Simulation summary

- amorphous InGaZnO4 (cooled at 270 K/ps), O atom (bonded to 2 Ga and 1 Zn; 3.10 Å from the defect) at interstitial H (charge +1; as a hydroxyl; nearest metals Ga at 2.3 Å, Zn at 2.5 Å, Zn at 2.7 Å, In at 2.8 Å and In at 3.5 Å): DFT-r2SCAN (remark: such values missed their lab check; a learned potential made the glass; includes a lasting rearrangement of the glass) C_Q (e²qQ/h) of ¹⁷O 5.06 MHz, EFG tensor asymmetry 0.48